First-principles data

We ran vdW-DF-cx on AgAsCaO4 (space group I-4) and found that its theoretical max. energy gap near EF is 1.738 eV and its theoretical E_LUMO − E_HOMO is 1.738 eV. We ran DD-r2SCANH on a P dopant on a S site (P_S) (site 2 of 2) in selenium monosulfide (space group P2_12_12_1) (on 1 of 16 sublattice sites) (remark: doubtful) and found that its theoretical max. energy gap near EF is 1.336 eV. When a P dopant on an As site (P_As) (site 1 of 6) in As8Ga3In5 (space group Pmm2) (on 1 of 16 sublattice sites) is calculated with Hartree-Fock, the theoretical max. energy gap near EF is 6.254 eV and the theoretical E_LUMO − E_HOMO is 6.254 eV. When a Si dopant on a P site (Si_P) in O8P2RuSr (space group C2/m) (on 1 of 6 sublattice sites) is calculated with HSE06 (remark: doubtful), the theoretical max. energy gap near EF is 0.841 eV. When Ag substituting for Cu in MgCu2SiS4 (space group Pmn21) (1 in 8) is calculated with DD-RSH-CAM, the theoretical max. energy gap near EF is 3.672 eV and the theoretical E_LUMO − E_HOMO is 3.672 eV. Experiment gives undoped MgCu2SiS4 (orthorhombic, Pmn21) a band gap of 3.2 eV. We ran HSE06 on Ba2LaO6Sb (space group C2/m) and found that its theoretical max. energy gap near EF is 5.860 eV and its theoretical E_LUMO − E_HOMO is 5.860 eV. When a C dopant on an As site (C_As) (3-fold site) in arsenic triselenide (space group C2/m) (on 1 of 12 sublattice sites) is calculated with HSE06, the theoretical max. energy gap near EF is 0.427 eV and the theoretical E_LUMO − E_HOMO is 0.000 eV. In the lab, undoped As2Se3 (amorphous) shows an optical gap of 1.76 eV (298 K, Tauc gap). When Cd4MgO5 (space group I-4) is calculated with mBJ, the theoretical max. energy gap near EF is 2.026 eV and the theoretical E_LUMO − E_HOMO is 2.026 eV. We ran optPBE-vdW on RbLi2YCl6 (space group R-3) and found that its theoretical max. energy gap near EF is 5.313 eV and its theoretical E_LUMO − E_HOMO is 5.313 eV. When Mn3O7Zn (space group R-3) is calculated with DD-PBE0 (remark: not the ground state), the theoretical max. energy gap near EF is 2.982 eV, the theoretical E_LUMO − E_HOMO is 2.982 eV and the largest local magnetic moment (spin contribution) is 2.652 μ_B. When a neutral missing O atom (Va_O) (site 1 of 3) in trivanadium heptoxide (space group Pmmn) (40-atom simulation cell) is calculated with HSE06+D3(BJ), the theoretical max. energy gap near EF is 1.448 eV, the theoretical E_LUMO − E_HOMO is 0.464 eV, the net magnetic moment of the simulation cell (spin only) is 6 μ_B and the largest local magnetic moment (spin contribution) is 1.273 μ_B. We ran PBE0-1/3 on a neutral S interstitial (S_i) in CsO8S2V (space group P-3) (36-atom simulation cell) (remark: doubtful) and found that its theoretical max. energy gap near EF is 4.610 eV.